First-principles data

crystal; space group; system; theory; remark; calculated band gap [eV]
In4N2PAs; Cm, monoclinic; -; PBEsol; -; 0.0
C8H7NO2; P2_1, monoclinic; at 1 GPa; CAM-B3LYP; -; 6.4
V6TeSe; P3, trigonal; at 3 GPa; vdW-DF3-opt2; -; 0.0
BaSrTi2Sn4O12; I4mm; -2% biaxial strain in the (001) plane; evGW0@r²SCAN; -; 2.8
La2YMn4Sn4; Immm; at 4 GPa; HISS; not the ground state; 0.0
Zn2SnSiW2O12; P-3, trigonal; -; GW (G0W0 from r²SCAN); -; 3.9
Pd2NiGe4; R-3m, rhombohedral; -; HSE06; -; 0.0
Cs2TaCl6; P-3m1, trigonal; -; PBEsol; -; 0.0